First-principles data

Compound  System  Functional  Remark  Result
CH3O* dissociation to CH3* + O* at the (111) surface of nickel  -  RPBE//rev-vdW-DF2  not checked against measurements  ΔrE for separately adsorbed species -0.12 eV
bare Ru(0001) slab  reaction [C5H14NSi]* + HfCp2Cl2 → Cl* + [C5H14NSi]Hf(C5H5)2Cl* (HfCp2Cl2 = dichlorobis(cyclopentadienyl)hafnium) at a full inhibitor layer of (dimethylamino)trimethylsilane (bound by SiMe3(NMe2) → SiC5H14N* + ½ H2; 1.9 per nm²), 1.57 nm² of surface per supercell  optB88-vdW//r2SCAN+rVV10  not checked against measurements  energy change of reaction from isolated reactants to adsorbed products -0.09 eV
reaction step from Al(CH3)3* and RhF6* to Al(CH3)3F* and RhF5* on the Rh(111) facet  -  r2SCAN+rVV10//rev-vdW-DF2  this method puts whole depositions too far uphill; the energy of spin polarization is rev-vdW-DF2's; a bond is so stretched that an adsorbate may be little more than its pieces; a pose with a barely broken bond is lower; the slab's lower magnetic state isn't used  ΔrE for separately adsorbed species -1.53 eV
amorphous SiO2 with 4.1 OH per nm²  reaction Ru(acac)2(CO)2 → Ru(acac)2(CO)* + CO (Ru(acac)2(CO)2 = bis(acetylacetonato)dicarbonylruthenium) at a full inhibitor layer of bis(dimethylamino)dimethylsilane (bound by SiMe2(NMe2)2 + H* → SiC4H12N* + C2H7N; 2.1 per nm²), less one molecule per cell,, 1.45 nm² cell  rev-vdW-DF2//r2SCAN+rVV10  not checked against measurements; one patch of a glass that a learned potential made; the reference layer relaxed to a lower form; the slab has a lower form  energy change of reaction from isolated reactants to adsorbed products 0.93 eV; reaction energy to the fully separated products, referenced to the separated reactants 1.12 eV
otherwise H-passivated Si(001)-2×1 surface with non-rebonded SB steps  reaction SiH2CH3* + H* → SiH2* + CH4(g) (elimination from an adsorbed fragment; the group's CH3 leaves with the other site's H) at two neighbouring atoms of a step's edge (Si-SiH2CH3 and Si-H), slab model with a 4.73 nm² lateral cell  rev-vdW-DF2//r2SCAN+rVV10  not checked against measurements; the path's product lies well above the lowest  energy change of reaction, final state = separated products 2.13 eV; ΔE_rxn (adsorbed products, before desorption) 2.03 eV; desorption energy of the gas-phase product 0.10 eV
bare Mo(110) slab  reaction MoCl5 → MoCl4* + Cl* at a full inhibitor layer of methanethiol (bound by MeSH → CH3S* + ½ H2; 7.8 per nm²), 1.54 nm² of surface per supercell  optB88-vdW//r2SCAN+rVV10  not checked against measurements; a product has no bond to the surface, and might desorb  energy change of reaction from isolated reactants to adsorbed products -1.00 eV
hydroxylated monoclinic HfO2(-111) with 2.3 terminal and 2.3 bridging OH/nm²  reaction OH* + MeSO3H → O3SMe* + H2O (surface group's replacement), slab model with a 1.31 nm² lateral cell  rev-vdW-DF2//r2SCAN+rVV10  not checked against measurements  reaction energy with both reactants and products at infinite separation -1.10 eV; energy change from the separated reactants to the separated products, at the energetically preferred site found -1.48 eV; ΔE_rxn from the separated reactants to the adsorbed products, prior to desorption -2.25 eV; desorption energy of the gas-phase product 1.15 eV
CH2NH(a) → CH2(a) + NH(a) on the iridium (111) surface  -  rev-vdW-DF2  not checked against measurements  ΔrE for separately adsorbed species -0.06 eV
reaction step from WCl6* and SiH3* to WCl5* and SiH3Cl* on the W(110) facet  -  optB88-vdW//rev-vdW-DF2  this method puts whole depositions too far uphill  ΔrE for separately adsorbed species -2.92 eV
4H-SiC(0001), with one OH on each top Si atom  reaction O-H* + MoCl5 → O-MoCl4* + HCl, 0.98 nm² cell  r2SCAN+rVV10  not checked against measurements; on the hexagonally stacked one of this polytype's two terraces  energy change of reaction from isolated reactants to adsorbed products -0.51 eV; reaction energy to the fully separated products, referenced to the separated reactants -0.18 eV; E_des of the gaseous product 0.33 eV
the reaction CH2C(O)N* → CH2CN* + O* on Cu(111)  -  optB88-vdW//rev-vdW-DF2  not checked against measurements  ΔrE for separately adsorbed species 0.04 eV